First-principles data

Task: estimate the DFT-PBEsol result for the band of the C-C stretch of CH3 bonded to C (mixed with the N-C stretch of CH2 bonded to C and N; the lower in wavenumber of 2 such; one mode per cell) at the reacting site after the step O-H* + (O)2Hf(NEtMe)2* → (O)3Hf(NEtMe)* + HNEtMe (earlier: Hf(NEtMe)4 binds at O-H and loses NEtMe as HNEtMe, then the grafted group loses NEtMe as HNEtMe to another O-H) on SiO2 (amorphous, surface OH: 4.1 nm⁻²) (A_cell = 1.5 nm²) (remark: such values missed their lab check in r2SCAN+rVV10; one small patch, and a learned potential made the glass; the product may have lower forms).
Answer: harmonic wavenumber 879 cm-1

Q: What does DFT-HSE06 give for the (v(O) + H(i)) complex in monoclinic hafnium(IV) oxide (3-fold Hf-coordinated O site, mean distance 2.08 Å, total magnetic moment 0 μB for q = +3 and 1 μB for q = +2) (remark: one charge is never the lowest (negative U); the pair isn't bound at some charges; the host also self-traps holes; such energies were too low in their lab check)?
A: The vertical emission energy if radiative (hole capture at charge +2) is 2.27 eV and the vertical photoionization energy (hole release from charge +3) is 4.80 eV.